[r2SCAN+rVV10] α-cristobalite SiO2(101) with 4.9 single silanols per nm², etch step (*O)2SiF2 + H2O(g) + H2O(g) → (*O)SiF2(OH) + *OH + H2O(g) (H2O breaking the Si-O back bond, with a second H2O as the proton's relay; once the site has reacted with 1 HF), 1.63 nm² cell (remark: the saddle covers only a later part of the step; the saddle covers only part of the step): change in outward dipole moment per cell from the initial surface to the transition state = 0.25 e Å
[PBEsol on HSE06 geometries] InGaZnO₄ (P2/m), antisite Zn on the Ga sublattice complexed with antisite Zn on the Ga sublattice (ZnGa–ZnGa), Ga and Zn ordered in rows, charge +1, spin 3/2, about Cs symmetry, nucleus: Ga with 5 O at 1.84 to 2.15 Å, 3.97 Å from the atom with the most spin, mean of 2 alike (remark: a mean over unlike nuclei or directions): ∫(ρ↑ − ρ↓) dV over the atom's Voronoi cell = -0.003 electrons
[r2SCAN + Landauer transport] substitutional Ta on Cu sites at the θ-CuAl₂ (101)[010] symmetric tilt boundary, 1.08 solutes per nm² of boundary (remark: this method missed its lab check on pure metals' clean boundaries; a lower structure of the clean boundary exists; may not be converged): solute contribution to the specific grain boundary resistance = 0.237 fΩ m², Sharvin-corrected specific resistance = 0.906 fΩ m², mean probability of electron backscattering at the interface = 47.0 %, Landauer conductance divided by cross-sectional area = 0.5185 ×10¹⁵ S/m²
[DFT (r2SCAN)] MoSi₂ (I4/mmm), freestanding 1.17 nm (001) film, 9-atomic-layer slab, Si-terminated on both sides, unrelaxed spacing of 1.29 Å to the subsurface Mo layer, ordered F adlayer of 9.7 atoms/nm² on the top surface (remark: this method missed its lab check on elements' work functions): work function Φ averaged over both faces = 5.58 eV
[HSE06-D3//r2SCAN+rVV10] GaMe3 adsorbed on amorphous HfO2 with 6.7 F per nm², non-dissociative adsorption, θ = 0.84 nm⁻² (remark: not checked against measurements; one small patch, and a learned potential made the glass; the surface is metastable, as it has a lower form): electronic adsorption energy ΔE_ads, exothermic negative = -1.34 eV
[harmonic transition-state theory on rev-vdW-DF2] reaction MoO(EtCp)* → Mo(EtCp)* + O* on Mo(110) (remark: this method missed its lab check on barriers): log10 of the forward rate coefficient in s⁻¹ at 200 °C = 3.9, log10 of the forward rate coefficient in s⁻¹ at 300 °C = 5.6, log10 of the forward rate coefficient in s⁻¹ at 400 °C = 6.7, log10 of the backward rate constant in site⁻¹ s⁻¹ at 300 °C and unit coverages = 5.3
[DD-PBE0 on HSE06 geometries] diamond cubic Si, C interstitial complexed with Ge at a substitutional site (Cᵢ–Ge_Si), charge -1, spin 1/2, about Cs symmetry, nucleus: Ge with 4 Si at 2.41 to 2.47 Å, part of the defect, 3.97 Å from the atom with the most spin: ∫(ρ↑ − ρ↓) dV over the atom's Voronoi cell = 0.003 electrons
[rev-vdW-DF2] Si(CH₃)₃(OC(CH₃)(CHC(CH₃)(O)))/Co(0001) (remark: this method missed its lab check): adsorbate binding energy (negative = attractive) = -1.94 eV, ΔE_form (ref. CH₄(g), H₂O(g), SiH₄(g), H₂(g)) = 3.77 eV
[optB88-vdW//rev-vdW-DF2] the reaction CH3C* → CH3* + C* on Ru(0001) (remark: not checked against measurements): ΔrE for separately adsorbed species = 0.40 eV
[scalar-relativistic r2SCAN] neutral Be atom interacting with a neutral Cs atom in vacuum, lowest-energy spin-unrestricted solution found: ⟨S²⟩(R = 2.6 Å) = 0.77, ⟨S²⟩(R = 2.8 Å) = 0.77, ⟨S²⟩(R = 3 Å) = 0.76, ⟨S²⟩(R = 3.25 Å) = 0.77
[B2GP-PLYP-D3(BJ)//ωB97X-D3(BJ)] the gas-phase dissociation GeHI2 → GeHI + I (remark: not checked against measurements): energy required to break the bond at T = 0 K = 1.48 eV
[PBEsol on r2SCAN geometries] clean MgO(100) surface, recoil ejection of O from the surface, kick 25° from the outward normal at a random open azimuth to the O atom, which has 5 O-Mg bonds to the surface and is outermost, 1.41 nm² cell at 0 K (remark: not checked against measurements): unrelaxed removal energy of neutral O (all atoms fixed) = 9.54 eV
[r2SCAN+rVV10] the coincidence interface of RuAl(110) with Ti(0001), matched at 10:18 surface cells, rotated by 5.3°, Ti strained by -2.2% and -4.2% (remark: the same calculation in r2SCAN missed its lab check; an idealized interface; the partner is strained, as a thick film wouldn't be): work of adhesion per unit area = 5.32 J m-2
[harmonic transition-state theory on RPBE//rev-vdW-DF2] scission of CH₃CH₂C* into CH₃CHC* and H* on the (100) face of the δ phase of Ni₂Si terminated by Ni (axes b < a < c): log10 of the forward rate coefficient in s⁻¹ at 200 °C = 9.8, log10 of the forward rate coefficient in s⁻¹ at 300 °C = 10.4, log10 of the forward rate coefficient in s⁻¹ at 400 °C = 10.8, log10 of the backward rate constant in site⁻¹ s⁻¹ at 300 °C and unit coverages = 8.2
[hybrid DFT (HSE06)] trigonal Te (P3₁21), Li interstitial (Liᵢ): d_min(Li–Te), q = +1 = 2.79 angstrom
[LAK on r2SCAN geometries] amorphous In-Zn oxide (In:Zn = 1:2), In atom (bonded to 5 O; to 6 O without the defect; 2.42 Å from the defect) at an O vacancy holding one H (charge +1; as H on metal; the missing O was bonded to 2 In and 2 Zn; nearest metals Zn at 2.0 Å, Zn at 2.1 Å, In at 2.1 Å, In at 2.4 Å and Zn at 3.4 Å) (remark: such values missed their lab check, which had only other elements; a learned potential made the glass): ¹¹⁵In nuclear quadrupole coupling constant (C_Q) = -257 MHz
[r2SCAN with HSE06 band edges] alpha-Al₂O₃ (R3̄c), Mo interstitial (Moᵢ) (remark: a lower state may be missing; less sure for a partly filled d or f shell; an unsure finite-size correction; the host's gap may be too narrow): trap level Et − Ev (2+/+) = 5.22 eV, trap depth Ec − Et (2+/+) = 2.89 eV
[DFT-LDA] dysprosium-doped wurtzite AlN (16.7% of cation sites), fully relaxed, single Al₄₀Dy₈N₄₈ SQS, single domain (remark: not checked against measurements): second-order elastic constant C11 = 313 GPa, second-order elastic constant C12 = 142 GPa, second-order elastic constant C13 = 124 GPa, second-order elastic constant C33 = 284 GPa, second-order elastic constant C44 = 91 GPa
[LC-ωPBE-D3(BJ)/SMD//B3LYP-D4 with no outer waters] aqueous conversion of [Ce(HO2)(H2O)6]²⁺ (distorted square antiprismatic, doublet, ligand bound by 1 O and 1 OH, protonated at coordinated O) to [Ce(HO2)(H2O)7]²⁺ (capped square antiprismatic, doublet, ligand bound by 1 O and 1 OH, protonated at coordinated O), balanced by liquid water; ligand, in any protonation state: peroxide (remark: not checked against measurements): standard Gibbs energy change at 25 °C = 3.0 kJ mol⁻¹
[DFT (r2SCAN)] Si substituting for Co at the Σ11 (113)[11̄0] symmetric tilt grain boundary in fluorite CoSi₂, 1.07 solutes per nm² of boundary (remark: not checked against measurements; the solute's site lies off the boundary plane): segregation energy from the same sort of site in bulk CoSi₂ (negative if bound) at the most stable site = 0.11 eV
[DFT (r2SCAN)] non-crystalline In–Ga–Zn oxide with [In]:[Ga]:[Zn] = 5:1:3, In atom (bonded to 6 O; to 5 O without the defect; 2.98 Å from the defect) at interstitial H (charge +1; as a hydroxyl; nearest metals In at 2.5 Å, In at 2.5 Å, In at 3.0 Å, In at 3.0 Å and In at 3.0 Å) (remark: not checked against measurements; a learned potential made the glass; without the cell's charged background, about 0.2 eV higher per unit of positive charge; with the core hole its sign may differ): initial-state In 1s binding energy relative to the average for indium in the defect-free film = -0.39 eV, initial-state ΔBE(In 1s) vs. the same atom without the defect = -0.01 eV
[RPBE//rev-vdW-DF2] the reaction CH3C(O)2CHC(CH3)O* → acac* + O* on Ir(111), acac: acetylacetonate: forward activation barrier from the adsorbed reactant = 1.06 eV
[r2SCAN+rVV10//rev-vdW-DF2] decomposition of SiClF₃* into SiClF₂* and F* over Si/Ti-terminated TiSi₂(131) in the C54 phase (lattice constants ordered a < b < c) (remark: not checked against measurements): ΔrE for separately adsorbed species = -1.79 eV
[r2SCAN+rVV10] gamma-InSe (R3m), Na interstitial (Naᵢ): Bader charge on Na for defect charge state q = +1 = 0.85 e